Calculated properties

V2IrRh5 [Amm2] by HSE06 => polycrystalline transverse sound velocity 3.518 km/s, elastic-constant Debye temperature TD 493.6 K
PtCu2Ag3 [Cm] by PET-OMAD-S (machine-learned potential) => polycrystalline transverse sound velocity 1.865 km/s, elastic-constant Debye temperature TD 256.3 K
BiAsTe3 [P2_1/m] by PBEsol => polycrystalline transverse sound velocity 1.388 km/s, elastic-constant Debye temperature TD 145.5 K
Hf4Ta3MoGe4 [Pm] by MACE-MPA-0 (machine-learned potential) => polycrystalline transverse sound velocity 2.677 km/s, elastic-constant Debye temperature TD 340.3 K
Zr5TiSi4 [P4/m] by PET-OMAD-S (machine-learned potential) => polycrystalline transverse sound velocity 3.505 km/s, elastic-constant Debye temperature TD 444.5 K
CuSnBiSe3 [P21/m] by PBEsol => polycrystalline transverse sound velocity 1.483 km/s, elastic-constant Debye temperature TD 170.0 K
Ca3Hg2AsP3 [Cm] by PET-OMAD-S (machine-learned potential) => polycrystalline transverse sound velocity 2.279 km/s, elastic-constant Debye temperature TD 270.1 K
Co2Ni3Al3 [Amm2] by EAM (force field) (remark: doubtful: it relaxed to a cell whose proportions differ from the given one's by over 8%) => polycrystalline transverse sound velocity 3.342 km/s, elastic-constant Debye temperature TD 492.0 K